Q: What does r²SCAN with HSE06 band edges give for YIn on H-terminated diamond(111) (remark: this method failed its lab check)?
A: The Φ$_{Bn}$ is 3.04 eV and the Φ$_{Bp}$ is 2.26 eV.

Q: What does r2SCAN meta-GGA give for HfRh3 on Ge(111)?
A: The specific interfacial energy is 0.45 J/m2.

Task: estimate the r2SCAN meta-GGA result for Au3Ni on amorphous ZrO2 (remark: a learned potential made the glass).
Answer: Φ$_m$ of the separated electrode 4.985 eV and work of separation W$_{sep}$ without relaxation 0.877 J/m2

Task: estimate the r²SCAN+rVV10 result for P6/mmm TaB2(10-11) on Fm-3m MgO(100).
Answer: shortest distance across the interface 2.40 angstrom and interface dipole barrier 1.75 eV

Task: estimate the r²SCAN with hybrid band edges result for the interface between a-Sr$_{0.6}$Ta$_{0.4}$O$_{1.6}$ and MoS$_2$ monolayer (remark: a learned potential made the glass; this method failed its lab check).
Answer: ΔE$_c$ (Sr$_{0.6}$Ta$_{0.4}$O$_{1.6}$ relative to MoS$_2$) 3.399 eV and ΔE$_v$ (barrier for holes) 0.674 eV

Q: What does r²SCAN+rVV10 give for tetragonal MoO$_2$(100) on a Lu$_2$Si$_2$O$_7$(110) substrate (remark: this method failed a lab check: work of separation)?
A: The separation work is 0.93 J/m2.

Task: estimate the r2SCAN meta-GGA result for a Sn$_3$Re/a-ZrO$_2$ stack (remark: a learned potential made the glass; this method failed a lab check: effective work function on HfO₂).
Answer: effective work function 4.295 eV

Q: What does r²SCAN with HSE06 band edges give for a largely disordered Tl/a-HfO$_2$ stack, with 7 interfacial O atoms per nm² (remark: a learned potential made the glass; doubtful)?
A: The Φ$_{Bp}$ is 2.487 eV.